{"compound": "a-InGaZnO4 model prepared by cooling at 270 K/ps", "system": "O atom (neighbours Ga at 1.86 Å (which has 4 O), Zn at 2.06 Å (5 O), In at 2.22 Å (6 O)), defect-free quenched configuration #7, spectral broadening 1 eV, measured ZnO peak used as the energy calibration standard", "method": "LAK with a full core hole on r2SCAN geometries", "remark": "not checked against measurements; a learned potential made the glass", "cross section at the 1st of 4 maxima in the O K-edge NEXAFS spectrum [Mb]": 1.20, "O K-edge XAS peak cross-section (peak 2 of 4) [Mb]": 0.80, "O K-edge absorption cross section at the 3rd of 4 peaks [Mb]": 0.48, "cross section at the 4th of 4 maxima in the O K-edge XANES [Mb]": 0.36}
{"compound": "amorphous In-Ga oxide (In:Ga = 2:1)", "system": "O atom (neighbours In at 2.09 Å (which has 6 O), In at 2.12 Å (6 O), In at 2.16 Å (6 O)), defect-free, quenched sample 3, 1 eV broadening, energy scale calibrated to ZnO's measured peak", "method": "r2SCAN with a full core hole", "remark": "not checked against measurements; a learned potential made the glass", "cross section at the 1st of 3 maxima in the O K-edge NEXAFS spectrum [Mb]": 1.18, "O K-edge XAS peak cross-section (peak 2 of 3) [Mb]": 0.69, "O K-edge absorption cross section at the 3rd of 3 peaks [Mb]": 0.71}
{"compound": "amorphous indium-gallium oxide (3:1 In:Ga)", "system": "O atom (neighbours Ga at 2.02 Å (which has 5 O), In at 2.08 Å (6 O), In at 2.14 Å (6 O), In at 2.64 Å (6 O)), defect-free quenched configuration #5, spectral broadening 1 eV, measured ZnO peak used as the energy calibration standard", "method": "r2SCAN with a full core hole", "remark": "not checked against measurements; a learned potential made the glass", "cross section at the 1st of 2 maxima in the O K-edge NEXAFS spectrum [Mb]": 0.91, "O K-edge XAS peak cross-section (peak 2 of 2) [Mb]": 0.88}
{"compound": "amorphous phase of In-Ga-Zn-O with 1:4:1 cation stoichiometry", "system": "O atom (neighbours Ga at 1.84 Å (which has 4 O), Ga at 1.87 Å (4 O), Ga at 2.13 Å (6 O)), defect-free quenched configuration #8, spectral broadening 1 eV, measured ZnO peak used as the energy calibration standard", "method": "r2SCAN with half a core hole", "remark": "not checked against measurements; a learned potential made the glass", "cross section at the 1st of 5 maxima in the O K-edge NEXAFS spectrum [Mb]": 1.16, "O K-edge XAS peak cross-section (peak 2 of 5) [Mb]": 0.96, "O K-edge absorption cross section at the 3rd of 5 peaks [Mb]": 0.82, "cross section at the 4th of 5 maxima in the O K-edge XANES [Mb]": 0.92, "cross section at the 5th of 5 maxima in the O K-edge XANES [Mb]": 0.46}
{"compound": "amorphous Ga-Zn oxide (Ga:Zn = 1:5)", "system": "O atom (neighbours Zn at 1.92 Å (which has 4 O), Zn at 1.96 Å (4 O), Zn at 2.04 Å (5 O), Zn at 2.07 Å (4 O)), defect-free, quenched sample 3, 1 eV broadening, energy scale calibrated to ZnO's measured peak", "method": "LAK with a full core hole on r2SCAN geometries", "remark": "not checked against measurements; a learned potential made the glass", "cross section at the 1st of 2 maxima in the O K-edge NEXAFS spectrum [Mb]": 1.00, "O K-edge XAS peak cross-section (peak 2 of 2) [Mb]": 0.40}
{"compound": "amorphous indium-gallium oxide (1:5 In:Ga)", "system": "O atom (neighbours Ga at 1.83 Å (which has 4 O), Ga at 1.89 Å (4 O), Ga at 2.14 Å (5 O); 1.45 Å from the defect) at an O vacancy (charge +2; the missing O was bonded to 1 In and 2 Ga; nearest metals Ga at 1.7 Å, Ga at 2.3 Å, In at 2.5 Å, Ga at 3.0 Å and Ga at 3.2 Å), convolved with a 1 eV broadening function, energies calibrated on the observed peak of ZnO", "method": "LAK with a full core hole on r2SCAN geometries", "remark": "not checked against measurements; a learned potential made the glass", "cross section at the 1st of 3 maxima in the O K-edge NEXAFS spectrum [Mb]": 1.34, "O K-edge XAS peak cross-section (peak 2 of 3) [Mb]": 0.55, "O K-edge absorption cross section at the 3rd of 3 peaks [Mb]": 0.55}
{"compound": "amorphous indium-gallium oxide (1:1 In:Ga)", "system": "O atom (neighbours Ga at 1.87 Å (which has 4 O), In at 2.00 Å (4 O), In at 2.25 Å (5 O); 2.16 Å from the defect) at an O vacancy (charge +2; the missing O was bonded to 3 In and 1 Ga; nearest metals In at 2.3 Å, Ga at 2.4 Å, In at 2.6 Å, In at 2.8 Å and In at 3.8 Å), convolved with a 1 eV broadening function, energies calibrated on the observed peak of ZnO", "method": "LAK with a full core hole on r2SCAN geometries", "remark": "not checked against measurements; a learned potential made the glass", "cross section at the 1st of 5 maxima in the O K-edge NEXAFS spectrum [Mb]": 0.34, "O K-edge XAS peak cross-section (peak 2 of 5) [Mb]": 0.85, "O K-edge absorption cross section at the 3rd of 5 peaks [Mb]": 0.91, "cross section at the 4th of 5 maxima in the O K-edge XANES [Mb]": 0.65, "cross section at the 5th of 5 maxima in the O K-edge XANES [Mb]": 0.36}
{"compound": "amorphous Ga-Zn oxide (Ga:Zn = 5:1)", "system": "O atom (of a hydroxyl; neighbours Ga at 2.03 Å (which has 4 O), Ga at 2.10 Å (5 O), Zn at 2.36 Å (5 O); H at 0.981 Å; 0.98 Å from the defect) at interstitial H (charge +1; as a hydroxyl; nearest metals Ga at 2.4 Å, Ga at 2.4 Å, Ga at 2.5 Å, Ga at 2.9 Å and Zn at 3.1 Å), 1 eV broadening, energy scale calibrated to ZnO's measured peak", "method": "LAK with a full core hole on r2SCAN geometries", "remark": "not checked against measurements; a learned potential made the glass", "cross section at the 1st of 2 maxima in the O K-edge NEXAFS spectrum [Mb]": 1.08, "O K-edge XAS peak cross-section (peak 2 of 2) [Mb]": 1.02}
{"compound": "amorphous In-Ga-Zn oxide (In:Ga:Zn = 5:1:6)", "system": "O atom (neighbours Zn at 1.91 Å (which has 4 O), In at 2.06 Å (5 O), In at 2.16 Å (6 O)), defect-free, quenched sample 7, 1 eV broadening, energy scale calibrated to ZnO's measured peak", "method": "LAK with a full core hole on r2SCAN geometries", "remark": "not checked against measurements; a learned potential made the glass", "cross section at the 1st of 2 maxima in the O K-edge NEXAFS spectrum [Mb]": 1.06, "O K-edge XAS peak cross-section (peak 2 of 2) [Mb]": 0.66}
{"compound": "amorphous In-Ga-Zn oxide (In:Ga:Zn = 1:2:1)", "system": "O atom (neighbours Ga at 1.85 Å (which has 4 O), Ga at 1.92 Å (5 O), In at 2.06 Å (4 O)), defect-free, quenched sample 6, 1 eV broadening, energy scale calibrated to ZnO's measured peak", "method": "LAK with a full core hole on r2SCAN geometries", "remark": "not checked against measurements; a learned potential made the glass", "cross section at the 1st of 3 maxima in the O K-edge NEXAFS spectrum [Mb]": 1.25, "O K-edge XAS peak cross-section (peak 2 of 3) [Mb]": 0.94, "O K-edge absorption cross section at the 3rd of 3 peaks [Mb]": 0.52}
{"compound": "amorphous indium-gallium oxide (1:2 In:Ga)", "system": "O atom (neighbours Ga at 1.80 Å (which has 5 O), Ga at 1.89 Å (6 O), In at 2.14 Å (6 O)), defect-free quenched configuration #2, spectral broadening 1 eV, measured ZnO peak used as the energy calibration standard", "method": "r2SCAN with a full core hole", "remark": "not checked against measurements; a learned potential made the glass", "cross section at the 1st of 3 maxima in the O K-edge NEXAFS spectrum [Mb]": 1.12, "O K-edge XAS peak cross-section (peak 2 of 3) [Mb]": 0.76, "O K-edge absorption cross section at the 3rd of 3 peaks [Mb]": 0.82}
{"compound": "amorphous In-Ga-Zn oxide (In:Ga:Zn = 2:1:3)", "system": "O atom (neighbours Zn at 1.98 Å (which has 4 O), Zn at 2.00 Å (5 O), Zn at 2.08 Å (4 O), In at 2.18 Å (5 O); 2.71 Å from the defect) at an O vacancy (charge +2; the missing O was bonded to 2 In and 1 Zn; nearest metals Zn at 2.3 Å, In at 2.3 Å, In at 2.8 Å, In at 3.1 Å and In at 3.2 Å), 1 eV broadening, energy scale calibrated to ZnO's measured peak", "method": "r2SCAN with half a core hole", "remark": "not checked against measurements; a learned potential made the glass", "cross section at the 1st of 4 maxima in the O K-edge NEXAFS spectrum [Mb]": 1.05, "O K-edge XAS peak cross-section (peak 2 of 4) [Mb]": 1.04, "O K-edge absorption cross section at the 3rd of 4 peaks [Mb]": 0.74, "cross section at the 4th of 4 maxima in the O K-edge XANES [Mb]": 0.57}
{"compound": "amorphous phase of In-Ga-Zn-O with 4:2:3 cation stoichiometry", "system": "O atom (neighbours Ga at 1.87 Å (which has 4 O), Zn at 2.07 Å (5 O), In at 2.12 Å (6 O), In at 2.30 Å (6 O)), defect-free quenched configuration #6, spectral broadening 1 eV, measured ZnO peak used as the energy calibration standard", "method": "r2SCAN with a full core hole", "remark": "not checked against measurements; a learned potential made the glass", "cross section at the 1st of 4 maxima in the O K-edge NEXAFS spectrum [Mb]": 1.08, "O K-edge XAS peak cross-section (peak 2 of 4) [Mb]": 0.86, "O K-edge absorption cross section at the 3rd of 4 peaks [Mb]": 0.89, "cross section at the 4th of 4 maxima in the O K-edge XANES [Mb]": 0.36}
{"compound": "amorphous phase of In-Ga-Zn-O with 2:3:1 cation stoichiometry", "system": "O atom (neighbours Ga at 1.96 Å (which has 5 O), In at 2.05 Å (5 O), In at 2.09 Å (6 O)), defect-free quenched configuration #2, spectral broadening 1 eV, measured ZnO peak used as the energy calibration standard", "method": "r2SCAN with a full core hole", "remark": "not checked against measurements; a learned potential made the glass", "cross section at the 1st of 4 maxima in the O K-edge NEXAFS spectrum [Mb]": 0.82, "O K-edge XAS peak cross-section (peak 2 of 4) [Mb]": 0.90, "O K-edge absorption cross section at the 3rd of 4 peaks [Mb]": 0.80, "cross section at the 4th of 4 maxima in the O K-edge XANES [Mb]": 0.40}
{"compound": "amorphous In-Zn oxide (In:Zn = 2:1)", "system": "O atom (neighbours Zn at 2.06 Å (which has 4 O), In at 2.17 Å (5 O), In at 2.18 Å (6 O), In at 2.18 Å (5 O); 3.25 Å from the defect) at an O vacancy (charge 0; the missing O was bonded to 3 In and 1 Zn; nearest metals In at 1.6 Å, Zn at 1.8 Å, In at 2.0 Å, In at 2.9 Å and In at 3.7 Å), 1 eV broadening, energy scale calibrated to ZnO's measured peak", "method": "r2SCAN with half a core hole", "remark": "not checked against measurements; a learned potential made the glass; includes a lasting rearrangement of the glass", "cross section at the 1st of 2 maxima in the O K-edge NEXAFS spectrum [Mb]": 0.82, "O K-edge XAS peak cross-section (peak 2 of 2) [Mb]": 1.33}
{"compound": "amorphous In-Ga-Zn oxide (In:Ga:Zn = 3:2:1)", "system": "O atom (neighbours Ga at 1.89 Å (which has 4 O), Zn at 1.93 Å (4 O), In at 2.09 Å (6 O)), defect-free, quenched sample 5, 1 eV broadening, energy scale calibrated to ZnO's measured peak", "method": "LAK with a full core hole on r2SCAN geometries", "remark": "not checked against measurements; a learned potential made the glass", "cross section at the 1st of 3 maxima in the O K-edge NEXAFS spectrum [Mb]": 0.99, "O K-edge XAS peak cross-section (peak 2 of 3) [Mb]": 0.78, "O K-edge absorption cross section at the 3rd of 3 peaks [Mb]": 0.59}
{"compound": "amorphous gallium-zinc oxide (1:2 Ga:Zn)", "system": "O atom (neighbours Zn at 1.95 Å (which has 3 O), Zn at 1.99 Å (4 O), Ga at 2.06 Å (5 O), Zn at 2.11 Å (5 O); 2.63 Å from the defect) at an O vacancy (charge +2; the missing O was bonded to 4 Zn; nearest metals Zn at 2.2 Å, Zn at 2.6 Å, Zn at 2.8 Å, Ga at 3.1 Å and Zn at 3.3 Å), convolved with a 1 eV broadening function, energies calibrated on the observed peak of ZnO", "method": "r2SCAN with half a core hole", "remark": "not checked against measurements; a learned potential made the glass; includes a lasting rearrangement of the glass", "cross section at the 1st of 3 maxima in the O K-edge NEXAFS spectrum [Mb]": 1.26, "O K-edge XAS peak cross-section (peak 2 of 3) [Mb]": 0.83, "O K-edge absorption cross section at the 3rd of 3 peaks [Mb]": 0.56}
{"compound": "Ga2O3 in the amorphous state", "system": "O atom (neighbours Ga at 1.87 Å (which has 4 O), Ga at 1.93 Å (4 O), Ga at 1.94 Å (5 O)), defect-free quenched configuration #6, spectral broadening 1 eV, measured ZnO peak used as the energy calibration standard", "method": "r2SCAN with half a core hole", "remark": "not checked against measurements; a learned potential made the glass", "cross section at the 1st of 2 maxima in the O K-edge NEXAFS spectrum [Mb]": 1.21, "O K-edge XAS peak cross-section (peak 2 of 2) [Mb]": 1.35}
{"compound": "amorphous phase of In-Ga-Zn-O with 2:1:2 cation stoichiometry", "system": "O atom (of a hydroxyl; neighbours Zn at 2.03 Å (which has 5 O), Zn at 2.20 Å (4 O), In at 2.28 Å (5 O); H at 0.968 Å; 0.97 Å from the defect) at interstitial H (charge +1; as a hydroxyl; nearest metals Zn at 2.5 Å, Zn at 2.6 Å, In at 2.8 Å, In at 2.8 Å and In at 3.2 Å), convolved with a 1 eV broadening function, energies calibrated on the observed peak of ZnO", "method": "r2SCAN with half a core hole", "remark": "not checked against measurements; a learned potential made the glass; includes a lasting rearrangement of the glass", "cross section at the 1st of 3 maxima in the O K-edge NEXAFS spectrum [Mb]": 1.01, "O K-edge XAS peak cross-section (peak 2 of 3) [Mb]": 1.09, "O K-edge absorption cross section at the 3rd of 3 peaks [Mb]": 0.56}
{"compound": "amorphous phase of In-Ga-Zn-O with 10:1:1 cation stoichiometry", "system": "O atom (neighbours Zn at 2.02 Å (which has 4 O), In at 2.05 Å (5 O), In at 2.12 Å (6 O)), defect-free quenched configuration #6, spectral broadening 1 eV, measured ZnO peak used as the energy calibration standard", "method": "LAK with a full core hole on r2SCAN geometries", "remark": "not checked against measurements; a learned potential made the glass", "cross section at the 1st of 3 maxima in the O K-edge NEXAFS spectrum [Mb]": 0.89, "O K-edge XAS peak cross-section (peak 2 of 3) [Mb]": 0.92, "O K-edge absorption cross section at the 3rd of 3 peaks [Mb]": 0.42}
{"compound": "amorphous gallium-zinc oxide (2:1 Ga:Zn)", "system": "O atom (neighbours Ga at 1.89 Å (which has 3 O), Ga at 1.89 Å (4 O), Zn at 1.95 Å (4 O); 3.06 Å from the defect) at an O vacancy (charge 0; the missing O was bonded to 3 Ga; nearest metals Ga at 1.3 Å, Ga at 1.8 Å, Ga at 2.9 Å, Zn at 3.4 Å and Ga at 3.5 Å), convolved with a 1 eV broadening function, energies calibrated on the observed peak of ZnO", "method": "r2SCAN with half a core hole", "remark": "not checked against measurements; a learned potential made the glass; includes a lasting rearrangement of the glass", "cross section at the 1st of 4 maxima in the O K-edge NEXAFS spectrum [Mb]": 0.98, "O K-edge XAS peak cross-section (peak 2 of 4) [Mb]": 1.53, "O K-edge absorption cross section at the 3rd of 4 peaks [Mb]": 0.52, "cross section at the 4th of 4 maxima in the O K-edge XANES [Mb]": 0.47}
{"compound": "amorphous phase of In-Ga-Zn-O with 1:1:2 cation stoichiometry", "system": "O atom (neighbours Ga at 1.96 Å (which has 5 O), Zn at 2.00 Å (4 O), In at 2.06 Å (4 O)), defect-free quenched configuration #8, spectral broadening 1 eV, measured ZnO peak used as the energy calibration standard", "method": "LAK with a full core hole on r2SCAN geometries", "remark": "not checked against measurements; a learned potential made the glass", "cross section at the 1st of 3 maxima in the O K-edge NEXAFS spectrum [Mb]": 0.81, "O K-edge XAS peak cross-section (peak 2 of 3) [Mb]": 0.86, "O K-edge absorption cross section at the 3rd of 3 peaks [Mb]": 0.44}
{"compound": "amorphous indium-zinc oxide (5:1 In:Zn)", "system": "O atom (neighbours In at 2.01 Å (which has 5 O), In at 2.08 Å (5 O), In at 2.09 Å (6 O)), defect-free quenched configuration #1, spectral broadening 1 eV, measured ZnO peak used as the energy calibration standard", "method": "r2SCAN with a full core hole", "remark": "not checked against measurements; a learned potential made the glass", "cross section at the 1st of 4 maxima in the O K-edge NEXAFS spectrum [Mb]": 1.08, "O K-edge XAS peak cross-section (peak 2 of 4) [Mb]": 0.86, "O K-edge absorption cross section at the 3rd of 4 peaks [Mb]": 0.47, "cross section at the 4th of 4 maxima in the O K-edge XANES [Mb]": 0.38}
{"compound": "amorphous phase of In-Ga-Zn-O with 3:1:1 cation stoichiometry", "system": "O atom (neighbours In at 2.03 Å (which has 5 O), In at 2.04 Å (5 O), In at 2.16 Å (6 O); 3.88 Å from the defect) at an O vacancy (charge 0; the missing O was bonded to 1 In and 2 Ga; nearest metals In at 1.4 Å, Ga at 1.8 Å, Ga at 2.3 Å, In at 3.5 Å and In at 3.5 Å), convolved with a 1 eV broadening function, energies calibrated on the observed peak of ZnO", "method": "LAK with a full core hole on r2SCAN geometries", "remark": "not checked against measurements; a learned potential made the glass; it may ionize in a larger cell", "cross section at the 1st of 4 maxima in the O K-edge NEXAFS spectrum [Mb]": 0.82, "O K-edge XAS peak cross-section (peak 2 of 4) [Mb]": 0.64, "O K-edge absorption cross section at the 3rd of 4 peaks [Mb]": 0.64, "cross section at the 4th of 4 maxima in the O K-edge XANES [Mb]": 0.47}
{"compound": "amorphous indium-zinc oxide (1:2 In:Zn)", "system": "O atom (neighbours Zn at 2.01 Å (which has 4 O), Zn at 2.04 Å (5 O), In at 2.16 Å (6 O), In at 2.17 Å (5 O)), defect-free quenched configuration #6, spectral broadening 1 eV, measured ZnO peak used as the energy calibration standard", "method": "r2SCAN with half a core hole", "remark": "not checked against measurements; a learned potential made the glass", "cross section at the 1st of 3 maxima in the O K-edge NEXAFS spectrum [Mb]": 0.80, "O K-edge XAS peak cross-section (peak 2 of 3) [Mb]": 1.03, "O K-edge absorption cross section at the 3rd of 3 peaks [Mb]": 1.11}